First-principles data

crystal  symmetry  case  functional  remark  formation energy [eV]
La2NiS  Cmcm, no. 63  neutral interstitial S, 32-atom supercell, elemental reference states  PET-MAD-S 1.6 (machine-learned potential)  -  -3.35
MgNbRuAl  F-43m, no. 216  neutral antisite Mg on the Ru sublattice, 32-atom supercell, elemental reference states  optB86b-vdW  doubtful: it includes the strain energy of another functional's geometry  4.13
Sr2Au4CuSi3  P-4m2, no. 115  neutral Au vacancy (site 2 of 3), 30-atom supercell, elemental reference states  MS0  doubtful: it includes the strain energy of another functional's geometry  1.44
Ge2Si  C2221, no. 20  neutral Ge vacancy (site 1 of 3), 24-atom simulation cell, Ge-rich chemical potentials  GGA-PBEsol  -  2.51
scandium monosilicate  I41/amd, no. 141  neutral O vacancy (4-fold site), 32-atom supercell, elemental reference states  r²SCAN  -  7.34
RuCu3Al8  Pm-3m, no. 221  neutral Al vacancy, 24-atom supercell, elemental reference states  r²SCAN  -  2.32
K4H3Cl  Cmmm, no. 65  neutral K vacancy (next to 1 Cl and 5 H), 48-atom supercell, elemental reference states  r2SCAN+rVV10  -  3.56
KMgAuSe2  P2/c, no. 13  neutral interstitial O atom, 30-atom supercell, elemental reference states  r²SCAN  -  -1.10